We ran GGA-PBEsol on monoclinic Nb3TaVN5 [Cm, monoclinic] ((001) plane strained biaxially by +2%) and found that its volume is 10.5 A^3/atom.